| Compound | Symmetry | Theory | Volume per atom [Å³/atom] |
|---|---|---|---|
| BaIn3Al | I4mm | r2SCAN | 28.4 |
| NaLi3Zr2S6 | C2/m | r2SCAN | 18.9 |
| Rh2PdSi2 | P4/mbm | r2SCAN | 13.3 |
| TiRhIn | P4/mmm | r2SCAN | 16.9 |